Computed values

Formula, Case, Functional, Remark, Transition level above valence band of monoclinic HfO2 (+2/0) [eV]
O interstitial defect in the vicinity of the monoclinic HfO₂(001)/a-SiO₂ interface, "2.1 Å into the monoclinic HfO2 from interface 1, bonded to 1 O at charge +2, bonded to 1 Hf + 2 Si at charge -2", HISS, one site in one model; includes a wider rearrangement of the stack; the defect moves or rebonds away from this site; not converged with the cell's size; its depth differs with its charge; the same calculation in HSE06 missed its lab check, 2.33